Simulation summary

Within r2SCAN meta-GGA, LaAu10Zn2 (space group Fmmm) is found to have an unscreened Drude ħω_p of 4.33 eV, a minimum unscreened plasma energy over polarizations of 3.97 eV, a plasmonic quality factor −ε_1/ε_2 at 633 nm of 1.0, a total solar absorptance of an opaque surface of 30 %, a luminous transmittance of a 10 nm thick film of 31 % and a spectral extent of optical hyperbolicity of 0.00 eV.
Within r2SCAN meta-GGA, Rb₃Y₂B₃O₉ (space group #33) is found to have an electron effective mass along a of 0.50 m_e, an electron m* (∥ c) of 0.53 m_e and an electron effective mass m_e* along the b direction of 0.54 m_e.
ordered Cs₁.₅Rb₀.₅MgPb (space group #6) was studied in r2SCAN meta-GGA, where its computed spin-orbit-corrected direct band-gap energy equals 0.44 eV.
Within r2SCAN meta-GGA, Al₂AgSc₃ (space group #123) is found to have an average Bader volume per Sc atom of 12.5 Å^3, an average Bader volume per Ag atom of 26.2 Å^3 and an average Bader volume per Al atom of 26.8 Å^3.
Within r2SCAN meta-GGA, SnAlFe₆ (space group #123) is found to have an average Bader volume per Fe atom of 13.2 Å^3, an average Bader volume per Al atom of 7.5 Å^3 and an average Bader volume per Sn atom of 17.4 Å^3.
BiLaLi₂Se₄ (space group #10) was studied in r²SCAN+rVV10 shifted to the HSE06 gap, where its refractive index n_a at 589 nm equals 3.21, its refractive index at 589 nm normal to the ab plane equals 3.27 and its index of refraction along b at a wavelength of 589 nm equals 3.37.
The 121Sb Mössbauer spectrum of ZrY₅Sb₆ (space group #12) was studied in r²SCAN+rVV10, where its average isomer shift relative to InSb equals 1.50 mm/s.
Pt₄RhY (space group #65) was studied in r2SCAN meta-GGA, where its second-order elastic constant C11 equals 318 GPa, its second-order elastic constant C12 equals 152 GPa, its second-order elastic constant C13 equals 135 GPa, its second-order elastic constant C22 equals 311 GPa, its second-order elastic constant C23 equals 129 GPa and its second-order elastic constant C33 equals 401 GPa.